Compound  Symmetry  Method  Polaron mass for electrons [m0]
monoclinic Zn₂MoO₄(TeO₃)  P2₁  DFT-r2SCAN  7.7
tetragonal HfTi₂Pd₄Sb₄  I4̄2m  DFT-r2SCAN  1.8
rhombohedral SrBi₂SnO₆  R3  DFT-r2SCAN  2.7
double perovskite Sr₂SmNbO₆  -  DFT-r2SCAN  1.7